Relaxed structures from a DFT study of InMe3 adsorbed on amorphous Si3N4 with 4.3 F and 4.3 NH per nm²

They can include metastable forms and reference structures, such as a clean host or a free molecule. Learned potentials proposed many of the starting structures, and made any amorphous part.

A slab (C3F5H27InN41Si31), relaxed in r2SCAN+rVV10 with the first 39 atoms held:
108
Lattice="10.7284 0 0 0.5929 10.8538 0 0 0 30" pbc="T T F"
H 2.188 4.547 5
H 5.754 2.33 5.18
H 10.494 4.261 5.169
H 3.997 7.335 5.398
H 6.981 8.052 5.417
H 3.483 2.948 5.589
H 6.258 10.457 5.727
H 5.228 4.859 5.786
Si 1.007 4.577 5.898
H 1.956 8.568 6.009
H 10.335 1.802 6.179
N 3.734 6.919 6.282
Si 5.192 1.868 6.478
N 3.711 2.662 6.536
N 8.811 6.255 6.483
H 2.967 10.382 6.474
N 5.474 0.144 6.553
H 8.732 0.884 6.606
H 11.187 8.916 6.608
N 0.959 6.191 6.706
Si 7.428 7.49 6.714
N 8.138 0.096 6.828
Si 4.791 5.75 6.882
Si 2.231 7.385 6.867
N 10.335 8.554 7.019
N 1.193 3.546 7.276
Si 10.277 6.88 7.401
N 3.258 10.443 7.433
Si 10.619 2.415 7.501
N 6.178 6.616 7.522
Si 6.697 0.455 7.707
N 6.376 2.136 7.84
Si 2.889 3.427 7.774
Si 9.291 9.658 7.783
Si 8.696 4.95 7.914
N 7.897 8.588 7.904
N 9.094 3.269 7.985
N 3.942 4.813 8.137
N 2.371 7.853 8.543
Si 2.266 0.802 8.616
N 0.543 1.137 8.56
Si 3.476 9.265 8.645
Si 7.496 3.032 8.815
N 9.794 5.959 8.791
N 7.268 4.739 8.882
N 3.09 2.268 8.998
N 4.978 8.654 9.037
Si 6.641 8.917 9.038
Si 6.42 6.198 9.211
N 7.108 10.531 9.347
N 9.648 10.506 9.313
Si 3.922 5.097 9.826
N 3.409 10.574 9.826
Si 10.528 0.249 9.891
Si 1.951 7.068 10.104
N 7.055 7.578 10.069
N 5.006 6.293 10.233
N 2.292 5.337 10.275
N 7.79 2.446 10.414
Si 10.015 5.752 10.461
Si 8.429 10.328 10.518
Si 3.664 2.454 10.626
N 4.642 3.805 10.642
Si 4.689 7.943 10.637
N 0.963 9.679 10.631
N 11.093 7.057 10.741
N 10.495 4.107 10.826
N 3.024 7.993 11.13
N 4.754 1.267 11.213
N 10.478 1.356 11.249
Si 9.42 2.744 11.229
Si 1.429 4.24 11.339
Si 4.389 10.703 11.266
Si 10.63 8.566 11.446
N 8.95 8.858 11.376
Si 6.471 1.751 11.491
N 8.704 6.022 11.534
Si 7.915 7.51 11.51
N 2.208 2.699 11.553
H 4.989 4.091 11.551
N 5.272 9.266 11.626
N 7.393 0.391 11.89
Si 2.129 9.336 11.867
Si 1.258 1.406 12.196
H 8.633 5.409 12.335
N 2.932 10.828 12.353
H 5.43 9.104 12.617
F 6.316 2.808 12.666
F 8.978 3.04 12.728
F 1.408 4.925 12.778
F 7.033 7.556 12.838
H 7.989 10.768 12.779
N 0.853 8.781 12.884
H 0.956 8.112 13.633
F 0.801 1.805 13.653
H 3.382 7.616 13.67
H 5.591 0.019 14.087
H 4.712 1.543 14.318
H 4.936 7.849 14.467
C 3.871 8.091 14.522
C 4.856 0.536 14.71
In 3.588 10.262 14.836
H 3.476 7.607 15.42
H 0.945 10.56 15.434
H 5.288 0.626 15.709
C 1.848 10.813 15.989
H 1.236 1.022 16.221
H 1.85 10.244 16.921

A slab (C3F5H27InN41Si31), relaxed in r2SCAN+rVV10 with the first 39 atoms held:
108
Lattice="10.7284 0 0 0.5929 10.8538 0 0 0 30" pbc="T T F"
H 2.188 4.547 5
H 5.754 2.33 5.18
H 10.494 4.261 5.169
H 3.997 7.335 5.398
H 6.981 8.052 5.417
H 3.483 2.948 5.589
H 6.258 10.457 5.727
H 5.228 4.859 5.786
Si 1.007 4.577 5.898
H 1.956 8.568 6.009
H 10.335 1.802 6.179
N 3.734 6.919 6.282
Si 5.192 1.868 6.478
N 3.711 2.662 6.536
N 8.811 6.255 6.483
H 2.967 10.382 6.474
N 5.474 0.144 6.553
H 8.732 0.884 6.606
H 11.187 8.916 6.608
N 0.959 6.191 6.706
Si 7.428 7.49 6.714
N 8.138 0.096 6.828
Si 4.791 5.75 6.882
Si 2.231 7.385 6.867
N 10.335 8.554 7.019
N 1.193 3.546 7.276
Si 10.277 6.88 7.401
N 3.258 10.443 7.433
Si 10.619 2.415 7.501
N 6.178 6.616 7.522
Si 6.697 0.455 7.707
N 6.376 2.136 7.84
Si 2.889 3.427 7.774
Si 9.291 9.658 7.783
Si 8.696 4.95 7.914
N 7.897 8.588 7.904
N 9.094 3.269 7.985
N 3.942 4.813 8.137
N 2.371 7.853 8.543
Si 2.264 0.797 8.62
N 0.539 1.137 8.564
Si 3.486 9.262 8.636
Si 7.494 3.035 8.817
N 9.79 5.961 8.792
N 7.268 4.741 8.879
N 3.082 2.268 9.003
N 4.982 8.639 9.029
Si 6.641 8.919 9.04
Si 6.424 6.201 9.213
N 7.107 10.533 9.349
N 9.646 10.498 9.318
Si 3.93 5.092 9.827
N 3.417 10.56 9.813
Si 10.517 0.263 9.898
Si 1.963 7.059 10.099
N 7.059 7.582 10.077
N 5.011 6.291 10.238
N 2.3 5.332 10.275
N 7.783 2.461 10.42
Si 10.012 5.749 10.458
Si 8.425 10.315 10.525
Si 3.653 2.456 10.633
N 4.646 3.8 10.644
Si 4.695 7.942 10.639
N 11.104 7.048 10.729
N 0.946 9.696 10.659
N 10.496 4.111 10.829
N 3.027 7.989 11.137
N 4.74 1.267 11.216
Si 9.415 2.753 11.234
N 10.469 1.364 11.259
Si 1.428 4.244 11.344
Si 4.369 10.708 11.274
Si 10.638 8.547 11.426
N 8.966 8.851 11.388
Si 6.46 1.743 11.484
N 8.705 6.017 11.537
Si 7.921 7.508 11.52
N 2.203 2.709 11.568
H 4.993 4.085 11.554
N 5.257 9.272 11.621
N 7.334 0.354 11.877
Si 2.143 9.352 11.853
Si 1.264 1.402 12.214
N 2.914 10.84 12.317
H 8.693 5.445 12.373
H 5.575 9.145 12.573
F 6.313 2.765 12.691
F 8.973 3.045 12.732
H 7.581 0.059 12.813
F 1.404 4.954 12.773
F 7.019 7.563 12.834
N 0.902 8.664 12.89
H 1.12 7.769 13.324
F 0.79 1.778 13.671
H 9.029 0.725 14.103
H 9.072 7.191 14.547
H 8.331 10.469 14.685
C 8.73 0.03 14.889
H 10.653 6.492 14.953
C 9.925 7.261 15.227
In 10.774 9.28 15.168
H 2.447 10.58 15.47
H 2.711 8.838 15.688
H 8.649 0.614 15.807
C 2.044 9.671 15.919
H 9.557 7.014 16.225
H 2.04 9.801 17.003

A slab (C3F5H27InN41Si31), relaxed in r2SCAN+rVV10 with the first 39 atoms held:
108
Lattice="10.7284 0 0 0.5929 10.8538 0 0 0 30" pbc="T T F"
H 2.188 4.547 5
H 5.754 2.33 5.18
H 10.494 4.261 5.169
H 3.997 7.335 5.398
H 6.981 8.052 5.417
H 3.483 2.948 5.589
H 6.258 10.457 5.727
H 5.228 4.859 5.786
Si 1.007 4.577 5.898
H 1.956 8.568 6.009
H 10.335 1.802 6.179
N 3.734 6.919 6.282
Si 5.192 1.868 6.478
N 3.711 2.662 6.536
N 8.811 6.255 6.483
H 2.967 10.382 6.474
N 5.474 0.144 6.553
H 8.732 0.884 6.606
H 11.187 8.916 6.608
N 0.959 6.191 6.706
Si 7.428 7.49 6.714
N 8.138 0.096 6.828
Si 4.791 5.75 6.882
Si 2.231 7.385 6.867
N 10.335 8.554 7.019
N 1.193 3.546 7.276
Si 10.277 6.88 7.401
N 3.258 10.443 7.433
Si 10.619 2.415 7.501
N 6.178 6.616 7.522
Si 6.697 0.455 7.707
N 6.376 2.136 7.84
Si 2.889 3.427 7.774
Si 9.291 9.658 7.783
Si 8.696 4.95 7.914
N 7.897 8.588 7.904
N 9.094 3.269 7.985
N 3.942 4.813 8.137
N 2.371 7.853 8.543
Si 2.266 0.802 8.616
N 0.543 1.137 8.56
Si 3.476 9.265 8.645
Si 7.496 3.032 8.815
N 9.794 5.958 8.791
N 7.268 4.739 8.882
N 3.09 2.268 8.998
N 4.978 8.653 9.037
Si 6.641 8.917 9.038
Si 6.42 6.198 9.211
N 7.107 10.531 9.347
N 9.647 10.506 9.314
Si 3.922 5.097 9.826
N 3.409 10.574 9.825
Si 10.527 0.249 9.89
Si 1.951 7.067 10.104
N 7.055 7.578 10.069
N 5.006 6.293 10.234
N 2.292 5.337 10.274
N 7.79 2.446 10.414
Si 10.015 5.752 10.46
Si 8.428 10.328 10.519
Si 3.663 2.454 10.626
N 4.642 3.806 10.642
Si 4.689 7.943 10.638
N 0.962 9.679 10.629
N 11.093 7.057 10.741
N 10.495 4.107 10.827
N 3.024 7.993 11.13
N 4.753 1.267 11.211
N 10.478 1.356 11.249
Si 9.42 2.744 11.23
Si 1.429 4.24 11.339
Si 4.389 10.704 11.266
Si 10.63 8.566 11.445
N 8.95 8.858 11.377
Si 6.47 1.751 11.491
N 8.703 6.021 11.533
Si 7.915 7.51 11.51
N 2.208 2.7 11.554
H 4.988 4.093 11.552
N 5.27 9.266 11.627
N 7.389 0.39 11.89
Si 2.129 9.337 11.864
Si 1.258 1.407 12.196
H 8.634 5.41 12.336
N 2.93 10.829 12.351
H 5.431 9.104 12.616
F 6.316 2.807 12.667
F 8.979 3.04 12.729
F 1.409 4.926 12.778
F 7.032 7.555 12.838
H 7.989 10.769 12.779
N 0.854 8.78 12.882
H 0.958 8.11 13.63
F 0.802 1.804 13.653
H 3.392 7.626 13.705
H 5.515 0.179 14.061
H 4.571 1.648 14.354
H 4.969 7.901 14.441
C 3.903 8.122 14.532
C 4.771 0.639 14.715
In 3.557 10.284 14.84
H 3.552 7.641 15.45
H 0.898 10.52 15.412
H 5.221 0.722 15.707
C 1.791 10.772 15.984
H 1.159 0.975 16.242
H 1.79 10.182 16.902

A slab (C3F5H27InN41Si31), relaxed in r2SCAN+rVV10 with the first 39 atoms held:
108
Lattice="10.7284 0 0 0.5929 10.8538 0 0 0 30" pbc="T T F"
H 2.188 4.547 5
H 5.754 2.33 5.18
H 10.494 4.261 5.169
H 3.997 7.335 5.398
H 6.981 8.052 5.417
H 3.483 2.948 5.589
H 6.258 10.457 5.727
H 5.228 4.859 5.786
Si 1.007 4.577 5.898
H 1.956 8.568 6.009
H 10.335 1.802 6.179
N 3.734 6.919 6.282
Si 5.192 1.868 6.478
N 3.711 2.662 6.536
N 8.811 6.255 6.483
H 2.967 10.382 6.474
N 5.474 0.144 6.553
H 8.732 0.884 6.606
H 11.187 8.916 6.608
N 0.959 6.191 6.706
Si 7.428 7.49 6.714
N 8.138 0.096 6.828
Si 4.791 5.75 6.882
Si 2.231 7.385 6.867
N 10.335 8.554 7.019
N 1.193 3.546 7.276
Si 10.277 6.88 7.401
N 3.258 10.443 7.433
Si 10.619 2.415 7.501
N 6.178 6.616 7.522
Si 6.697 0.455 7.707
N 6.376 2.136 7.84
Si 2.889 3.427 7.774
Si 9.291 9.658 7.783
Si 8.696 4.95 7.914
N 7.897 8.588 7.904
N 9.094 3.269 7.985
N 3.942 4.813 8.137
N 2.371 7.853 8.543
Si 2.264 0.797 8.62
N 0.539 1.137 8.564
Si 3.486 9.262 8.636
Si 7.494 3.035 8.817
N 9.79 5.961 8.792
N 7.268 4.741 8.879
N 3.082 2.268 9.003
N 4.982 8.639 9.029
Si 6.641 8.919 9.04
Si 6.424 6.201 9.213
N 7.107 10.533 9.349
N 9.646 10.498 9.317
Si 3.93 5.092 9.827
N 3.417 10.56 9.813
Si 10.517 0.263 9.898
Si 1.963 7.059 10.099
N 7.059 7.583 10.077
N 5.011 6.291 10.238
N 2.3 5.333 10.275
N 7.783 2.461 10.42
Si 10.012 5.749 10.459
Si 8.425 10.315 10.525
Si 3.654 2.456 10.633
N 4.646 3.8 10.644
Si 4.695 7.942 10.639
N 11.104 7.048 10.729
N 0.946 9.696 10.659
N 10.496 4.111 10.829
N 3.027 7.989 11.138
N 4.74 1.267 11.216
Si 9.415 2.753 11.234
N 10.469 1.365 11.259
Si 1.428 4.244 11.344
Si 4.369 10.708 11.274
Si 10.638 8.548 11.426
N 8.966 8.851 11.388
Si 6.46 1.743 11.484
N 8.705 6.018 11.537
Si 7.921 7.508 11.52
N 2.203 2.709 11.568
H 4.993 4.085 11.554
N 5.257 9.272 11.621
N 7.334 0.354 11.877
Si 2.143 9.352 11.853
Si 1.264 1.402 12.213
N 2.914 10.84 12.317
H 8.692 5.445 12.373
H 5.576 9.145 12.573
F 6.313 2.765 12.691
F 8.972 3.046 12.732
H 7.58 0.059 12.813
F 1.404 4.954 12.773
F 7.019 7.563 12.834
N 0.901 8.665 12.89
H 1.119 7.772 13.326
F 0.79 1.778 13.671
H 9.018 0.733 14.111
H 9.092 7.189 14.54
H 8.326 10.466 14.685
C 8.722 0.032 14.892
H 10.671 6.499 14.969
C 9.936 7.266 15.231
In 10.776 9.289 15.168
H 2.438 10.609 15.467
H 2.719 8.868 15.677
H 8.637 0.609 15.815
C 2.046 9.695 15.914
H 9.558 7.024 16.226
H 2.043 9.82 16.998

The free adsorbate (C3H9In), relaxed in r2SCAN+rVV10:
13
C3H9In
In 0.008 0.009 -0.001
C 1.617 1.408 -0.396
H 2.303 1.028 -1.153
H 2.184 1.571 0.523
H 1.226 2.373 -0.719
C -1.842 0.689 0.905
H -1.836 1.762 1.09
H -2.005 0.17 1.851
H -2.684 0.449 0.253
C 0.232 -2.088 -0.509
H -0.122 -2.248 -1.53
H 1.277 -2.398 -0.466
H -0.358 -2.723 0.152
